First-principles data

zinc-blende aluminum arsenide, ε_biax = -1% in the (001) plane by DFT (PBEsol) => lowest optical phonon frequency at Γ (imaginary shown as negative) 356.6 cm-1, average electronic part of the relative permittivity 9.499, directionally averaged long-wavelength refractive index 3.082 [measured: unstrained AlAs (F-43m): refractive index 2.95 (at 850 nm); unstrained AlAs (zinc-blende, F-43m): electronic permittivity 8.2]
Ga3AlBAs5 (space group No. 160) by DFT (PBEsol) => lowest optical phonon frequency at Γ (imaginary shown as negative) 45.24 cm-1
LiLaNiSi (space group No. 216) by DFT (PBEsol) => lowest optical phonon frequency at Γ (imaginary shown as negative) 106.3 cm-1
ordered Sc4.5In1.5N (space group No. 164) by PET-MAD-S 1.6 (machine-learned potential) => lowest optical phonon frequency at Γ (imaginary shown as negative) 101.3 cm-1
Cr3Mn4 (space group No. 139) by MEAM (force field) => lowest optical phonon frequency at Γ (imaginary shown as negative) 104.0 cm-1
TaCo2 (space group No. 227) by MACE-MPA-0 (machine-learned potential) => lowest optical phonon frequency at Γ (imaginary shown as negative) 68.74 cm-1
MnFeNi6 (space group P4/mmm) by MEAM (force field) => lowest optical phonon frequency at Γ (imaginary shown as negative) 78.08 cm-1
HgInSbSe (space group No. 160) by SevenNet-l3i5 (machine-learned potential) => lowest optical phonon frequency at Γ (imaginary shown as negative) 24.72 cm-1
Mo15Sn2Se19 (space group No. 167), ε_biax = -1% in the (0001) plane by PET-MAD-S 1.6 (machine-learned potential) => lowest optical phonon frequency at Γ (imaginary shown as negative) -46.23 cm-1
Ir3Pd (space group No. 59) by DFT (PBEsol) => lowest optical phonon frequency at Γ (imaginary shown as negative) 105.4 cm-1
Sc2SbTe (space group No. 166) by DFT (PBEsol) => lowest optical phonon frequency at Γ (imaginary shown as negative) 119.8 cm-1
C10H8As3O6Ta (space group No. 5) by rVV10 => lowest optical phonon frequency at Γ (imaginary shown as negative) -114.2 cm-1
SrTiIrAl (space group No. 216) by N12 => lowest optical phonon frequency at Γ (imaginary shown as negative) 117.2 cm-1, optical anisotropy Δn (ne − no) 0.000
Cd6SSe2Te3 (space group Pmm2) by DFT (PBEsol) => lowest optical phonon frequency at Γ (imaginary shown as negative) 27.23 cm-1
C32H30O8S2 (space group No. 2), under 1 GPa pressure by r2SCAN+D3(BJ) => lowest optical phonon frequency at Γ (imaginary shown as negative) 40.61 cm-1
C6H5ClN2 (space group No. 2), under 6 GPa pressure by PET-OMat-S+D3(BJ) (machine-learned potential) => lowest optical phonon frequency at Γ (imaginary shown as negative) 76.95 cm-1